First-principles data

Formula	Symmetry	Case	Functional	Remark	Bulk elastic modulus [GPa]
IrRuZnGa	F-43m	-	PBEsol	-	235
InBSb2	R3m	-	PET-OMat-S (machine-learned potential)	-	46
TlNiScF6	P312	-	r2SCAN	-	41
Fe13Co2	C2/m	-	PET-OMat-S (machine-learned potential)	-	147
Cr3W2	C2/m	-	PET-OMat-S (machine-learned potential)	-	250
ordered TaW0.8Mo0.2	P4/mmm	-	EAM (force field)	-	237
V6GaRh	Pm-3	-	MACE-MPA-0 (machine-learned potential)	-	160
Ti3Fe2Ag	P4/mmm	-	r2SCAN	-	159
Cd6TeS5	P31m	-	r2SCAN	-	57
Rh6Pt	C2/m	-	HSE06	-	291
RuSbP	Pmn2_1	-	SevenNet-l3i5 (machine-learned potential)	-	142
Ta2Nb3Pt	Cmmm	-	HSE06	-	213
LiPtPd2	P4/mmm	lattice fixed to that of MgPtPd2	PET-OMat-S (machine-learned potential)	-	97
MgSc2HfO6	R3	-	r2SCAN	-	177
Mg2GdAu	I4/mmm	-	r2SCAN	-	65
NaBaP	F-43m	-	LDA	-	34
TcPt3O6	Cmmm	-	MACE-MPA-0 (machine-learned potential)	-	179
ScAgAlSn	Pmmm	-	LDA	-	97
MoNi3	Pmmn	-	PET-OMat-S (machine-learned potential)	-	226
BaLaTi2S5	P4/mmm	-	PBEsol	-	80
BaPbHgO2Cl2	Cm	lattice fixed to that of BaPbHgO2Br2	MACE-MPA-0+D3(BJ) (machine-learned potential)	-	23
RbNa2Au3BiAs	R3m	-	SevenNet-0 (machine-learned potential)	doubtful: it relaxed to a cell whose proportions differ from the given one's by over 8%	17
La3Si4Sn2	C2/m	-	PET-OMat-S (machine-learned potential)	-	61
LiAgC2	P-6m2	-	r2SCAN	-	44